Simulation summary

1. (112) symmetric tilt grain boundary about the [1$\bar{1}$0] axis in θ-CuAl$_2$, with Cu replacing Al, solute coverage 1.21 atoms/nm²: PBEsol (remark: not checked against measurements; may include another fault beside the boundary; a lower structure may exist) ΔE$_{seg}$, most stable site, referenced to the like site in bulk CuAl$_2$ (negative for binding) -0.75 eV